[r2SCAN] NiPt5Fe2 (I4/mmm, no. 139): net spin moment = 1.24 μ_B/atom